B2 CoFe, j: 0.3, double counting: fixed, bands: r2scan, kelvin: 600, wavelength: 5000; r2SCAN+DMFT at 600 K with J = 0.3 eV and a fixed double counting, paramagnetic, from the conductivity under 0.5 eV; plasma energy of the conductivity under 0.5 eV by DMFT 6.35 eV
FeMnZr [Amm2], j: 1.1, double counting: fixed, bands: r2scan, kelvin: 600, wavelength: 5000; r2SCAN+DMFT at 600 K with J = 1.1 eV and a fixed double counting, paramagnetic, from the conductivity under 0.5 eV; plasma energy of the conductivity under 0.5 eV by DMFT 4.02 eV
orthorhombic VCaO3; r2SCAN+DMFT at 600 K with no U on the anions, paramagnetic, from the conductivity under 0.5 eV (remark: as a metal, which may be false); plasma energy of the conductivity under 0.5 eV by DMFT 2.96 eV
LiTiO2 [Fd-3m]; r2SCAN+DMFT at 600 K with no U on the anions, paramagnetic, from the conductivity under 0.5 eV; plasma energy of the conductivity under 0.5 eV by DMFT 3.02 eV
Ti3N [R-3c]; r2SCAN+DMFT at 600 K with no U on the anions, paramagnetic, from the conductivity under 0.5 eV; plasma energy of the conductivity under 0.5 eV by DMFT 3.18 eV
FeMn3Ge2 [Ibam]; r2SCAN+DMFT at 600 K with a fixed double counting, paramagnetic, from the conductivity under 0.5 eV; plasma energy of the conductivity under 0.5 eV by DMFT 3.34 eV
Co6MnSi [Amm2], double counting: fixed, bands: r2scan, kelvin: 600, wavelength: 5000; r2SCAN+DMFT at 600 K with a fixed double counting, paramagnetic, from the conductivity under 0.5 eV; plasma energy of the conductivity under 0.5 eV by DMFT 4.44 eV
Mn3Ta [P3m1]; r2SCAN+DMFT at 600 K with a fixed double counting, paramagnetic, from the conductivity under 0.5 eV; plasma energy of the conductivity under 0.5 eV by DMFT 4.45 eV
Sr2CoO4 [I4/mmm]; r2SCAN+DMFT at 600 K with no U on the anions, paramagnetic, from the conductivity under 0.5 eV; plasma energy of the conductivity under 0.5 eV by DMFT 2.24 eV
Mn2V3O8 [C2/m], double counting: fixed, bands: r2scan, kelvin: 600, wavelength: 633; r2SCAN+DMFT at 600 K with no U on the anions and a fixed double counting, paramagnetic, from the conductivity under 0.5 eV (remark: as a metal, which may be false); plasma energy of the conductivity under 0.5 eV by DMFT 1.49 eV
GaMnNi2 [I4/mmm]; r2SCAN+DMFT at 600 K with a fixed double counting, paramagnetic, from the conductivity under 0.5 eV; plasma energy of the conductivity under 0.5 eV by DMFT 4.10 eV
GaTiFe2 [Fm-3m]; r2SCAN+DMFT at 600 K with a fixed double counting, paramagnetic, from the conductivity under 0.5 eV; plasma energy of the conductivity under 0.5 eV by DMFT 3.01 eV
full-Heusler AlFeCo2; r2SCAN+DMFT at 600 K with a fixed double counting, paramagnetic, from the conductivity under 0.5 eV; plasma energy of the conductivity under 0.5 eV by DMFT 3.26 eV
FeCuO3 [R-3], double counting: fixed, bands: pbesol, kelvin: 600, wavelength: 633; PBEsol+DMFT at 600 K with no U on the anions and a fixed double counting, paramagnetic, from the conductivity under 0.5 eV (remark: as a metal, which may be false); plasma energy of the conductivity under 0.5 eV by DMFT 3.74 eV
CrB-type CoY; r2SCAN+DMFT at 600 K with a fixed double counting, paramagnetic, from the conductivity under 0.5 eV; plasma energy of the conductivity under 0.5 eV by DMFT 3.40 eV
MnTa2B2 [P4/mbm]; r2SCAN+DMFT at 600 K with a fixed double counting, paramagnetic, from the conductivity under 0.5 eV; plasma energy of the conductivity under 0.5 eV by DMFT 4.12 eV